First-principles data

According to r2SCAN+rVV10, a shorted capacitor of polar (Pca21) HfO2 (001) between Pt(111) electrodes (8 cation planes thick, fcc Pt strained to fit the film, abrupt single-domain model, polarization counted from cubic fluorite, planes counted from the interface that the polarization points away from) (remark: not checked against measurements; the electrode is strained by up to 6.2%; an electrode reconstructed) has a local density of states at the Fermi energy in cation plane 7 of 0.0041 per eV per cation and a local density of states at the Fermi energy in cation plane 8 of 0.053 per eV per cation.
At the r2SCAN+rVV10 level, a shorted capacitor of polar (Pca21) Hf0.5Zr0.5O2 (001) between Ti-ended TiN(111) electrodes (8 cation planes thick, ordered alloy, rock-salt TiN strained to fit the film, abrupt single-domain model, polarization counted from cubic fluorite, with 1/2 F added for each outermost cation at its top interface, polarized away from the top interface, planes counted from the interface that the polarization points away from) (remark: not checked against measurements) shows a local density of states at the Fermi energy in cation plane 7 of 0.075 per eV per cation and a local density of states at the Fermi energy in cation plane 8 of 0.33 per eV per cation.
According to r2SCAN+rVV10, a shorted capacitor of polar (Pca21) HfO2 (001) between Ru(0001) electrodes (8 cation planes thick, hcp Ru strained to fit the film, abrupt single-domain model, polarization counted from cubic fluorite, planes counted from the interface that the polarization points away from) (remark: not checked against measurements; the electrode is strained by up to 6.4%) has a local density of states at the Fermi energy in cation plane 7 of 0.0065 per eV per cation and a local density of states at the Fermi energy in cation plane 8 of 0.15 per eV per cation.
At the r2SCAN+rVV10 level, a short-circuited W(110)/Hf0.5Zr0.5O2(001)/W(110) capacitor with a polar Pca2_1 film (8 cation planes thick, ordered alloy, bcc W strained to fit the film, abrupt single-domain model, polarization counted from cubic fluorite, with Nb in place of all the outermost cations and 1/2 O added for each outermost cation at its top interface, polarized away from the top interface, planes counted from the interface that the polarization points away from) (remark: not checked against measurements) shows a local density of states at the Fermi energy in cation plane 7 of 0.0082 per eV per cation and a local density of states at the Fermi energy in cation plane 8 of 0.21 per eV per cation.
According to r2SCAN+rVV10, a shorted capacitor of polar (Pca21) HfO2 (001) between Co-ended CoSi2(001) electrodes (8 cation planes thick, fluorite-type CoSi2 strained to fit the film, abrupt single-domain model, polarization counted from cubic fluorite, planes counted from the interface that the polarization points away from) (remark: not checked against measurements; the electrode is strained by up to 5.6%) has a local density of states at the Fermi energy in cation plane 7 of 0.0052 per eV per cation and a local density of states at the Fermi energy in cation plane 8 of 0.082 per eV per cation.
According to r2SCAN+rVV10, a shorted capacitor of polar (Pca21) Hf0.5Zr0.5O2 (001) between Ru(0001) electrodes (8 cation planes thick, ordered alloy, hcp Ru strained to fit the film, abrupt single-domain model, polarization counted from cubic fluorite, planes counted from the interface that the polarization points away from) (remark: not checked against measurements; the electrode is strained by up to 5.9%) has a local density of states at the Fermi energy in cation plane 7 of 0.0065 per eV per cation and a local density of states at the Fermi energy in cation plane 8 of 0.15 per eV per cation.
According to r2SCAN+rVV10, tetragonal-phase (P4mm) BaTiO3(001) with SrO-terminated SrRuO3(001) top and bottom contacts shorted together (thickness 17 cation planes, terminated by TiO2, in-plane biaxial strain -2.2%, SrRuO3 in the cubic perovskite structure strained to match the ferroelectric, abrupt junctions, single-domain state, plane 1 at the interface that P points away from) (remark: not checked against measurements) has a local density of states at the Fermi energy in cation plane 7 of 5.6e-08 per eV per cation, a local density of states at the Fermi energy in cation plane 8 of 2e-09 per eV per cation, a local density of states at the Fermi energy in cation plane 9 of 1.4e-07 per eV per cation, a local density of states at the Fermi energy in cation plane 10 of 4.1e-09 per eV per cation, a local density of states at the Fermi energy in cation plane 11 of 1.9e-06 per eV per cation and a local density of states at the Fermi energy in cation plane 12 of 9.6e-08 per eV per cation.
According to r2SCAN+rVV10, a shorted capacitor of polar (Pca21) Hf0.5Zr0.5O2 (001) between Mo(110) electrodes (8 cation planes thick, ordered alloy, bcc Mo strained to fit the film, abrupt single-domain model, polarization counted from cubic fluorite, with Al in place of all the outermost cations and 1/2 O removed for each outermost cation at its top interface, polarized toward the top interface, planes counted from the interface that the polarization points away from) (remark: not checked against measurements) has a local density of states at the Fermi energy in cation plane 7 of 0.016 per eV per cation and a local density of states at the Fermi energy in cation plane 8 of 0.032 per eV per cation.
At the r2SCAN+rVV10 level, a (001)-oriented ferroelectric KNbO3 film (P4mm) sandwiched between short-circuited VN(001) electrodes (17 cation planes thick, ending in NbO2, rock-salt VN strained to fit the film, abrupt single-domain model, planes counted from the interface that the polarization points away from) (remark: not checked against measurements) shows a local density of states at the Fermi energy in cation plane 7 of 0.17 per eV per cation, a local density of states at the Fermi energy in cation plane 8 of 0.0026 per eV per cation, a local density of states at the Fermi energy in cation plane 9 of 0.18 per eV per cation, a local density of states at the Fermi energy in cation plane 10 of 0.0031 per eV per cation, a local density of states at the Fermi energy in cation plane 11 of 0.24 per eV per cation and a local density of states at the Fermi energy in cation plane 12 of 0.0040 per eV per cation.
According to r2SCAN+rVV10, a capacitor stack at 0 V (film: wurtzite AlN (0001), both electrodes: Re (0001)) (8 cation planes thick, hcp Re strained to fit the film, abrupt single-domain model, planes counted from the interface that the polarization points away from) (remark: not checked against measurements) has a local density of states at the Fermi energy in cation plane 7 of 0.0045 per eV per cation and a local density of states at the Fermi energy in cation plane 8 of 0.016 per eV per cation.
According to r2SCAN+rVV10, an MFM capacitor at 0 V (ferroelectric: tetragonal P4mm PbTiO3 (001), both electrodes: Pt (001)) (21 cation planes thick, ending in PbO, fcc Pt strained to fit the film, abrupt single-domain model, planes counted from the interface that the polarization points away from) (remark: not checked against measurements) has a local density of states at the Fermi energy in cation plane 7 of 7.7e-06 per eV per cation, a local density of states at the Fermi energy in cation plane 8 of 2.2e-06 per eV per cation, a local density of states at the Fermi energy in cation plane 9 of 5.4e-07 per eV per cation, a local density of states at the Fermi energy in cation plane 10 of 1.4e-07 per eV per cation, a local density of states at the Fermi energy in cation plane 11 of 6.3e-08 per eV per cation and a local density of states at the Fermi energy in cation plane 12 of 8.7e-08 per eV per cation.
According to r2SCAN+rVV10, tetragonal-phase (P4mm) PbTiO3(001) with SrO-terminated SrRuO3(001) top and bottom contacts shorted together (17 cation planes thick, ending in TiO2, cubic perovskite SrRuO3 strained to fit the film, abrupt single-domain model, with Al in place of all the outermost cations at its top interface, polarized toward the top interface, reached by spontaneous reversal from the opposite polarity, planes counted from the interface that the polarization points away from) (remark: not checked against measurements) has a local density of states at the Fermi energy in cation plane 7 of 2.6e-06 per eV per cation, a local density of states at the Fermi energy in cation plane 8 of 5.3e-06 per eV per cation, a local density of states at the Fermi energy in cation plane 9 of 5.1e-07 per eV per cation, a local density of states at the Fermi energy in cation plane 10 of 1.1e-06 per eV per cation, a local density of states at the Fermi energy in cation plane 11 of 1e-06 per eV per cation and a local density of states at the Fermi energy in cation plane 12 of 2.5e-06 per eV per cation.
According to r2SCAN+rVV10, the short-circuited NiSi2/o-ZrO2/NiSi2 heterostructure (polar Pca2_1 phase, Si-terminated electrodes, all layers (001)-oriented) (8 cation planes thick, fluorite-type NiSi2 strained to fit the film, abrupt single-domain model, polarization counted from cubic fluorite, planes counted from the interface that the polarization points away from) (remark: not checked against measurements; the electrode is strained by up to 5.8%; an electrode reconstructed) has a local density of states at the Fermi energy in cation plane 7 of 0.0082 per eV per cation and a local density of states at the Fermi energy in cation plane 8 of 0.11 per eV per cation.
According to r2SCAN+rVV10, a shorted FeCAP made of (001)-oriented Pca21 Hf0.5Zr0.5O2 and (111)-oriented, zirconium-terminated ZrN electrodes (8 cation planes thick, ordered alloy, rock-salt ZrN strained to fit the film, abrupt single-domain model, polarization counted from cubic fluorite, planes counted from the interface that the polarization points away from) (remark: not checked against measurements; the electrode is strained by up to 6.7%) has a local density of states at the Fermi energy in cation plane 7 of 0.13 per eV per cation and a local density of states at the Fermi energy in cation plane 8 of 0.32 per eV per cation.
According to r2SCAN+rVV10, a wurtzite Ga0.67Sc0.33N(0001) thin-film capacitor with its top and bottom Al(111) electrodes shorted together (8 cation planes thick, ordered alloy with zigzag chains of the rarer cation, fcc Al strained to fit the film, single domain, planes counted from the interface that the polarization points away from) (remark: not checked against measurements; an electrode reconstructed; an interface reacted) has a local density of states at the Fermi energy in cation plane 7 of 0.012 per eV per cation and a local density of states at the Fermi energy in cation plane 8 of 0.083 per eV per cation.
At the r2SCAN+rVV10 level, FE PbTiO3 (tetragonal, P4mm, (001) orientation) between the Rh-terminated faces of two RhAl(001) electrodes shorted together (17-cation-layer film, TiO2 termination, CsCl-structured RhAl strained to the film lattice, abrupt monodomain model, polarization pointing from the first layer to the last) (remark: not checked against measurements; the electrode is strained by up to 7.8%) shows a local density of states at the Fermi energy in cation plane 7 of 1e-05 per eV per cation, a local density of states at the Fermi energy in cation plane 8 of 1.1e-05 per eV per cation, a local density of states at the Fermi energy in cation plane 9 of 5.1e-05 per eV per cation, a local density of states at the Fermi energy in cation plane 10 of 9.9e-05 per eV per cation, a local density of states at the Fermi energy in cation plane 11 of 0.0039 per eV per cation and a local density of states at the Fermi energy in cation plane 12 of 0.00087 per eV per cation.
According to r2SCAN+rVV10, a short-circuited Pt(110)/Hf0.5Zr0.5O2(001)/Pt(110) capacitor with a polar Pca2_1 film (thickness: 8 cation planes, alloy: ordered, electrodes: fcc Pt strained to the film, model: abrupt single-domain, P reference: cubic fluorite, plane numbering: along P) (remark: not checked against measurements; the electrode is strained by up to 5.7%; an electrode reconstructed) has a local density of states at the Fermi energy in cation plane 7 of 0.0030 per eV per cation and a local density of states at the Fermi energy in cation plane 8 of 0.039 per eV per cation.
According to r2SCAN+rVV10, a short-circuited V(110)/Hf0.5Zr0.5O2(001)/V(110) capacitor with a polar Pca2_1 film (8 cation planes thick, ordered alloy, bcc V strained to fit the film, abrupt single-domain model, polarization counted from cubic fluorite, planes counted from the interface that the polarization points away from) (remark: not checked against measurements) has a local density of states at the Fermi energy in cation plane 7 of 0.034 per eV per cation and a local density of states at the Fermi energy in cation plane 8 of 0.32 per eV per cation.
According to r2SCAN+rVV10, a capacitor stack at 0 V (film: wurtzite AlN (0001), both electrodes: Hf (0001)) (8 cation planes thick, hcp Hf strained to fit the film, single domain, planes counted from the interface that the polarization points away from) (remark: not checked against measurements; an interface reacted) has a local density of states at the Fermi energy in cation plane 7 of 0.0054 per eV per cation and a local density of states at the Fermi energy in cation plane 8 of 0.015 per eV per cation.
According to r2SCAN+rVV10, a shorted capacitor of tetragonal (P4mm) PbTiO3 (001) between Ir(001) electrodes (17 cation planes thick, ending in TiO2, fcc Ir strained to fit the film, abrupt single-domain model, planes counted from the interface that the polarization points away from) (remark: not checked against measurements) has a local density of states at the Fermi energy in cation plane 7 of 0.00048 per eV per cation, a local density of states at the Fermi energy in cation plane 8 of 0.00021 per eV per cation, a local density of states at the Fermi energy in cation plane 9 of 0.015 per eV per cation, a local density of states at the Fermi energy in cation plane 10 of 0.0011 per eV per cation, a local density of states at the Fermi energy in cation plane 11 of 0.12 per eV per cation and a local density of states at the Fermi energy in cation plane 12 of 0.0033 per eV per cation.
According to r2SCAN+rVV10, a wurtzite AlN(0001) thin-film capacitor with its top and bottom Pt(111) electrodes shorted together (10 cation monolayers numbered in the direction of the polarization, single-domain state, abrupt contacts to face-centred cubic Pt strained onto the film) (remark: not checked against measurements; an electrode reconstructed) has a local density of states at the Fermi energy in cation plane 7 of 8.8e-05 per eV per cation, a local density of states at the Fermi energy in cation plane 8 of 0.00052 per eV per cation, a local density of states at the Fermi energy in cation plane 9 of 0.0046 per eV per cation and a local density of states at the Fermi energy in cation plane 10 of 0.0084 per eV per cation.
According to r2SCAN+rVV10, a short-circuited Re(0001)/Hf0.5Zr0.5O2(001)/Re(0001) capacitor with a polar Pca2_1 film (8 cation planes thick, ordered alloy, hcp Re strained to fit the film, abrupt single-domain model, polarization counted from cubic fluorite, planes counted from the interface that the polarization points away from) (remark: not checked against measurements; the electrode is strained by up to 5.5%) has a local density of states at the Fermi energy in cation plane 7 of 0.0054 per eV per cation and a local density of states at the Fermi energy in cation plane 8 of 0.14 per eV per cation.
According to r2SCAN+rVV10, a shorted capacitor of wurtzite Al0.67Sc0.33N (0001) between Al(111) electrodes (8 cation planes thick, ordered alloy with zigzag chains of the rarer cation, fcc Al strained to fit the film, abrupt single-domain model, with 1/3 N added for each outermost cation at its top interface, polarized toward the top interface, planes counted from the interface that the polarization points away from) (remark: not checked against measurements; an electrode reconstructed) has a local density of states at the Fermi energy in cation plane 7 of 0.0038 per eV per cation and a local density of states at the Fermi energy in cation plane 8 of 0.039 per eV per cation.
At the r2SCAN+rVV10 level, a short-circuited TiC(111)/AlN(0001)/TiC(111) capacitor with a wurtzite film and Ti-terminated electrodes (NaCl-type TiC strained onto a film of 8 cation planes, sharp-interface monodomain model, first plane at the tail of the polarization vector) (remark: not checked against measurements) shows a local density of states at the Fermi energy in cation plane 7 of 0.0028 per eV per cation and a local density of states at the Fermi energy in cation plane 8 of 0.0056 per eV per cation.
According to r2SCAN+rVV10, a short-circuited IrAl(001)/Al0.67Sc0.33N(0001)/IrAl(001) capacitor with a wurtzite film and Al-terminated electrodes (8 cation planes thick, ordered alloy with zigzag chains of the rarer cation, CsCl-type IrAl strained to fit the film, abrupt single-domain model, planes counted from the interface that the polarization points away from) (remark: not checked against measurements; the electrode is strained by up to 5.7%) has a local density of states at the Fermi energy in cation plane 7 of 0.0047 per eV per cation and a local density of states at the Fermi energy in cation plane 8 of 0.044 per eV per cation.
According to r2SCAN+rVV10, FE PbTiO3 (tetragonal, P4mm, (001) orientation) between the Ru-terminated faces of two RuAl(001) electrodes shorted together (17-cation-layer film, TiO2 termination, CsCl-structured RuAl strained to the film lattice, abrupt monodomain model, polarization pointing from the first layer to the last) (remark: not checked against measurements; the electrode is strained by up to 8.0%) has a local density of states at the Fermi energy in cation plane 7 of 8.7e-06 per eV per cation, a local density of states at the Fermi energy in cation plane 8 of 2.1e-05 per eV per cation, a local density of states at the Fermi energy in cation plane 9 of 0.00038 per eV per cation, a local density of states at the Fermi energy in cation plane 10 of 0.00018 per eV per cation, a local density of states at the Fermi energy in cation plane 11 of 0.012 per eV per cation and a local density of states at the Fermi energy in cation plane 12 of 0.0011 per eV per cation.
At the r2SCAN+rVV10 level, a short-circuited MIM structure (insulator: wurtzite AlN(0001), electrodes: VN(001)) (NaCl-type VN strained onto a film of 8 cation planes, sharp-interface monodomain model, first plane at the tail of the polarization vector) (remark: not checked against measurements; the electrode is strained by up to 7.3%; an electrode reconstructed) shows a local density of states at the Fermi energy in cation plane 7 of 0.0024 per eV per cation and a local density of states at the Fermi energy in cation plane 8 of 0.013 per eV per cation.
According to r2SCAN+rVV10, a wurtzite AlN(0001) thin-film capacitor with its top and bottom Mo(110) electrodes shorted together (8 cation planes thick, bcc Mo strained to fit the film, abrupt single-domain model, polarized from bottom to top, with one N moved from the film's outermost layer into the electrode at the top interface, one per 42 Å², neutral cell, planes counted from the interface that the polarization points away from) (remark: not checked against measurements) has a local density of states at the Fermi energy in cation plane 7 of 0.0060 per eV per cation and a local density of states at the Fermi energy in cation plane 8 of 0.034 per eV per cation.
At the r2SCAN+rVV10 level, a short-circuited NiSi2(111)/Al0.67Sc0.33N(0001)/NiSi2(111) capacitor with a wurtzite film and Si-terminated electrodes (8 cation planes thick, ordered alloy with zigzag chains of the rarer cation, fluorite-type NiSi2 strained to fit the film, abrupt single-domain model, polarized from bottom to top, with one N moved from the film's outermost layer into the electrode at the top interface, one per 83 Å², neutral cell, planes counted from the interface that the polarization points away from) (remark: not checked against measurements) shows a local density of states at the Fermi energy in cation plane 7 of 0.0076 per eV per cation and a local density of states at the Fermi energy in cation plane 8 of 0.043 per eV per cation.
According to r2SCAN+rVV10, a wurtzite ZnO(0001) thin-film capacitor with its top and bottom Rh(111) electrodes shorted together (8 cation monolayers numbered in the direction of the polarization, single-domain state, abrupt contacts to face-centred cubic Rh strained onto the film) (remark: not checked against measurements) has a local density of states at the Fermi energy in cation plane 7 of 0.014 per eV per cation and a local density of states at the Fermi energy in cation plane 8 of 0.066 per eV per cation.
According to r2SCAN+rVV10, a shorted capacitor of polar (Pca21) HfO2 (001) between C-ended TaC(111) electrodes (8 cation planes thick, rock-salt TaC strained to fit the film, single domain, polarization counted from cubic fluorite, planes counted from the interface that the polarization points away from) (remark: not checked against measurements; an electrode reconstructed; an interface reacted) has a local density of states at the Fermi energy in cation plane 7 of 0.0024 per eV per cation and a local density of states at the Fermi energy in cation plane 8 of 0.050 per eV per cation.
At the r2SCAN+rVV10 level, a (001)-oriented ferroelectric BaTiO3 film (P4mm) sandwiched between short-circuited TiN(001) electrodes (17 cation planes thick, ending in BaO, rock-salt TiN strained to fit the film, abrupt single-domain model, planes counted from the interface that the polarization points away from) (remark: not checked against measurements; the electrode is strained by up to 6.1%) shows a local density of states at the Fermi energy in cation plane 7 of 0.0038 per eV per cation, a local density of states at the Fermi energy in cation plane 8 of 0.25 per eV per cation, a local density of states at the Fermi energy in cation plane 9 of 0.0029 per eV per cation, a local density of states at the Fermi energy in cation plane 10 of 0.22 per eV per cation, a local density of states at the Fermi energy in cation plane 11 of 0.0028 per eV per cation and a local density of states at the Fermi energy in cation plane 12 of 0.22 per eV per cation.